low-density non-crystalline InGaZnO4 (mass density 4.75 g/cm³), In atom (neighbours O at 2.04, 2.06, 2.13, 2.21 and 2.23 Å; nearest metal Ga at 3.13 Å), defect-free, melt-quenched sample 6
functional: r²SCAN ΔSCF
remark: not checked against measurements; a learned potential made the glass
ΔE_B(In 3d) with respect to the pristine-film In average: -0.44 eV